RhLiZnGa (Pm)
functional: PBEsol
electronic DOS in a window of about ±0.2 eV centered on the Fermi energy: 0.285 states/eV per atom

GePb8C3 (P3m1), biaxially strained by +0.5% in the (0001) plane
functional: r²SCAN+rVV10
V/N: 26.3 Å3/atom

GeTe3 (P21/m)
functional: r²SCAN+rVV10
mass per unit volume: 6.518 g cm⁻³
average distance from each atom to its closest neighbor: 2.884 Å
lattice parameter along the a axis: 6.144 Å
lattice parameter b: 4.156 Å
c lattice constant: 9.105 Å
β angle of the conventional unit cell: 93.48 °

Sc3TiSn2N2 (P3m1)
functional: HSE06
enthalpy of formation: -1.30 eV per atom

Mg4NiPtS8 (C2/m), -1.6% uniaxial deformation along [100]
functional: HSE06
theoretical band gap: 0.00 eV

BiOF (R-3m), at 9 gigapascals
functional: HSE06
theoretical smallest direct gap: 4.476 eV
measured: BiOF (P4/nmm) at ambient pressure: band gap = 3.4 eV

Ru2NiSn3 (Cmmm), on the lattice of Fe2NiSn3
functional: r²SCAN
electronic DOS in a window of about ±0.2 eV centered on the Fermi energy: 0.432 states/eV per atom
G_VRH: 74.65 GPa
VRH-averaged elastic modulus E: 196.0 GPa
highest spin moment of any atom: 0.756 μ_B
Poisson's ratio (Hill): 0.313
aggregate compressional wave velocity VP: 5.388 km/s

TlInSn2Bi2 (Cm)
functional: PBEsol
enthalpy of formation: 0.03 eV per atom

MnF3 (Pm-3m), no spin
functional: r²SCAN
electronic DOS in a window of about ±0.4 eV centered on the Fermi energy: 1.263 states/eV per atom

Ru2NiCuAl2 (P4mm), at 5 gigapascals
functional: PET-OMAD-S (machine-learned potential)
V/N: 12.2 Å3/atom

Mg2Ni10As3P (C2), +1.5% biaxial strain in the (010) plane
functional: HSEsol
electronic DOS in a window of about ±0.4 eV centered on the Fermi energy: 0.376 states/eV per atom
E_strained − E_unstrained: 3.562 meV/atom
average in-plane stress (σxx + σyy)/2 (tensile > 0): 2.946 GPa

Hf4Mo (Fmmm)
functional: PBEsol
V/N: 20.0 Å3/atom